According to r2SCAN, Fe2Al2Si (P-3m1) has an E_form of -0.11 eV atom⁻¹. At the HSE06 level, Co3Pt4Cu (P4/mmm, tetragonal) shows an E_form of -0.43 eV atom⁻¹. According to r2SCAN+D4, Ga4AlN2As3 (R3m, rhombohedral) has an E_form of -0.32 eV atom⁻¹. At the AM05 level, AgCuCdSiS4 (I-4, tetragonal) (remark: doubtful: it includes the strain energy of another functional's geometry) shows an E_form of -0.44 eV atom⁻¹. At the PBEsol level, Nb3TiB2Sn2 (P3m1) shows an E_form of -0.53 eV atom⁻¹. According to PBEsol, NbMoInC (P-3m1) has an E_form of -0.29 eV atom⁻¹. At the LAK level, SrLu2HfO6 (R-3, rhombohedral) shows an E_form of -3.67 eV atom⁻¹. At the r2SCAN level, PdSn (P2_1/m, monoclinic) shows an E_form of -0.42 eV atom⁻¹. According to r2SCAN+SOC, Zr4PbC2Se (P-6m2, hexagonal) (remark: doubtful: it includes the strain energy of another functional's geometry) has an E_form of -1.13 eV atom⁻¹. According to r2SCAN, Ni4Pd3In3 (P2/m) has an E_form of -0.10 eV atom⁻¹. According to PBEsol, NbSiC2 (R3m, rhombohedral) has an E_form of 0.12 eV atom⁻¹. At the TM level, GaSbSe (Cm) (remark: doubtful: it includes the strain energy of another functional's geometry) shows an E_form of -0.34 eV atom⁻¹. According to LDA, Os2Rh5Cu (I4/mmm, tetragonal) (remark: doubtful: it includes the strain energy of another functional's geometry) has an E_form of 0.18 eV atom⁻¹. According to r2SCAN+D3(BJ), Re3S3SeTe2 (Cm, monoclinic) has an E_form of -0.24 eV atom⁻¹. According to SevenNet-0+D3(BJ) (machine-learned potential), C5H13Cl3N2Cd (P21) has an E_form of -0.45 eV atom⁻¹. At the HSE06 level, Cu2BiSbS2Cl4 (Amm2, orthorhombic) (remark: doubtful: it includes the strain energy of another functional's geometry) shows an E_form of -0.61 eV atom⁻¹. At the rev-vdW-DF2 level, MoIr5Si4 (P4/mmm) (remark: doubtful: it includes the strain energy of another functional's geometry) shows an E_form of -0.33 eV atom⁻¹. At the r2SCAN level, CaPt5 (P6/mmm, hexagonal) shows an E_form of -0.59 eV atom⁻¹. According to optB88-vdW, HfMn2P2 (I4/mmm, tetragonal) (remark: doubtful: it includes the strain energy of another functional's geometry) has an E_form of -0.74 eV atom⁻¹. According to SCAN+rVV10, Mg6Ir2Ag (P-3m1, trigonal) has an E_form of -0.33 eV atom⁻¹. At the SevenNet-l3i5 (machine-learned potential) level, Ir2PtCu (P4/mmm, tetragonal) shows an E_form of 0.16 eV atom⁻¹. At the MS2 level, ZrPd2Cu (I4/mmm, tetragonal) (remark: doubtful: it includes the strain energy of another functional's geometry) shows an E_form of -0.62 eV atom⁻¹. At the PBEsol level, CrCu5P (P4/mmm, tetragonal) (remark: not the ground state) shows an E_form of 0.19 eV atom⁻¹. According to PBEsol, VCoGe2 (P4/nmm, tetragonal) has an E_form of -0.24 eV atom⁻¹.